Computed values

crystal; symmetry; system; functional; remark; result; experiment
Ag7Co; No. 139; -; LDA; -; "D(E) averaged from about 0.4 eV below to about 0.4 eV above EF 0.750 states/eV per atom; maximum spin magnetic moment on a single atom 1.511 μB"; -
MgCd2Te3; Cc; +1% uniaxial strain along [010], other dimensions held; EV93; -; hole eff. mass (directional harmonic avg.) 0.351 m_e; -
TaGaSrO5; No. 15; +1.5% uniaxial deformation along [010]; r2SCAN; -; conduction-band effective mass 0.70 m_e; -
Ti2KCsO12I2; No. 5; ε_biax = +2.4% in the (001) plane, all other strains zero; PET-MAD-S 1.6+D3(BJ) (machine-learned potential); -; "elastic strain energy 7.392 meV per atom; mean in-plane stress σ∥ (positive = tensile) 2.877 GPa"; -
Ag2NiPd9; No. 123; ε_biax = -3% in the (001) plane; r2SCAN; doubtful; "elastic strain energy 14.68 meV per atom; mean in-plane stress σ∥ (positive = tensile) -5.574 GPa"; -
ZnSiP2; Pna21; +0.75% uniaxial strain along [100]; HSE06; -; calculated VBM–CBM gap 2.3 eV; "unstrained ZnSiP2 (I-42d): band gap 2.13 eV (77 K, pseudodirect, possibly indirect or defect-related; E perpendicular to c, absorption)"
Fe2NiPtGe8; Immm; -; r2SCAN; -; net spin moment 0.2 μB/atom; -
In4Pb3O9; No. 155; -; HSE06; -; calculated smallest valence-to-conduction band gap at the same k-point 3.147 eV; -
TiPt2S3Se3; P3m1; -0.8% biaxial strain in the (0001) plane; rev-vdW-DF2; -; "D(E) averaged from about 0.2 eV below to about 0.2 eV above EF 0.170 states/eV per atom; elastic strain energy 1.244 meV per atom; mean in-plane stress σ∥ (positive = tensile) -1.196 GPa"; -
Al2Ag3Sr; No. 191; +3% uniaxial deformation along [0001]; MACE-MPA-0 (machine-learned potential); -; cell volume per atom 22 Å^3/atom; -
Cr2GaN; R3m; no spin; vdW-DF-C09; doubtful: it includes the strain energy of another functional's geometry; energy difference ΔE relative to the ferromagnetically initialised solution 1.35 meV per Cr atom; -
Bi2Zn; No. 164; -; HSE06; -; calculated VBM–CBM gap 0.0 eV; -
Ni4Fe3Si; No. 139; -; PBEsol+DMFT; -; "largest long-lived d-shell local moment in the paramagnetic state 2.085 μB; largest equal-time local magnetic moment of any d shell 2.502 μB"; -
rhombohedral LaGaO3; R-3c; +5.4% shear strain between [0001] and [1-100]; HSE06+BSE; -; refractive index at λ = 589 nm from the Bethe–Salpeter equation 2.182; -
MnNaCs2H6; No. 164; ε_biax = -1.5% in the (0001) plane; AM05; -; cell volume per atom 19 Å^3/atom; -
AlGa4In3As8; No. 6; ε_biax = +1% in the (010) plane; r2SCAN; -; "distance from In to its farthest first-shell neighbor 2.657 angstrom; lattice strain Δd/d0 of the (010) planes -0.597 %"; -